{"compound": "ZnHg3S3Se", "space_group": "R3m, rhombohedral", "method": "PET-OMAD-S (machine-learned potential)", "compression modulus [GPa]": 58}
{"compound": "CaPdRuSi2", "space_group": "I-4m2", "method": "MACE-MPA-0 (machine-learned potential)", "compression modulus [GPa]": 108}
{"compound": "Sc2CH2", "space_group": "P-3m1, trigonal", "method": "rVV10", "compression modulus [GPa]": 117}
{"compound": "HfTiGe2Te2", "space_group": "P4mm, tetragonal", "method": "HSE06", "compression modulus [GPa]": 102}